DFT results

r²SCAN run on Na4Sn2Se3STe2 in P1, no. 1 finished: ε(0) = 7.2
PBEsol+D3(BJ) run on Na2HgTe2 in I4/mmm, no. 139 finished: formation enthalpy = -0.46 eV atom⁻¹
PBEsol run on CsNdSe2 in R-3m, no. 166, on the lattice of CsNdS2 finished: magnetization M = 0.75 μ_B/atom
LAK run on MgZrRu4 in F-43m, no. 216 (remark: doubtful: it includes the strain energy of another functional's geometry) finished: formation enthalpy = -0.16 eV atom⁻¹
HLE16 run on SbSAt in P21/m finished: hole effective mass (harmonic mean over directions) = 1.150 m0
HSE06 run on Ba3GaO4F in I4/mcm, no. 140 (remark: without LO-TO splitting) finished: ω_max(Γ) = 639 cm⁻¹
PBEsol run on Ti3Ta6Mo2W in Immm, no. 71 finished: bulk modulus K = 194 GPa
PBEsol run on Ag2BiAsO6 in C2, no. 5 finished: ΘD (elastic) = 247.9 K